## K3In4Br8 in C2/m
r²SCAN+rVV10 results
hole effective mass perpendicular to the ab plane: 3.7 m0
b-axis hole effective mass: 3.8 m0

## rhombohedral BaSr7MnTi7O24 in R3m
r²SCAN+U results
ab-plane hole mass: 1.9 m0
c-axis hole mass mh,c: 1.9 m0

## C8H28Cl8N4O2Sn in P-1
r²SCAN+rVV10 results
effective mass of holes at 6° to the b-axis: 6.9 m0
hole effective mass at 26° from [111]: 14 m0
hole effective mass at 12° from [10−1]: 23 m0

## orthorhombic BaSmAgS3 in Cmcm
r²SCAN+rVV10 results
mh* along a: 0.54 m0
c-axis hole mass mh,c: 1.1 m0
b-axis hole effective mass: 1.3 m0